DFT results

r2SCAN+rVV10 run on partially Br-substituted Ge(110):H (one H per top Ge atom, 8.8 H nm⁻² exchanged for Br), 1.36 nm² cell (remark: a rebuilt layer, which a real surface needn't reach; from a provisional projection) finished: ⟨ICOHP⟩ of Br–Ge bonds, added Br bound to 1 Ge = -5.78 eV, mean ICOBI per Br–Ge bond, added Br with 1 Ge neighbours = 0.91